Calculated properties

* UCaLi<sub>2</sub>F<sub>8</sub> (I-4): r2SCAN+U E<sub>f</sub> -3.82 eV atom⁻¹
* Rb2ZrTe3 (P21/c): r2SCAN+rVV10 lattice contribution to the thermal conductivity at 300 K, maximized over direction (Boltzmann equation, r2SCAN functional) 0.61 W m⁻¹ K⁻¹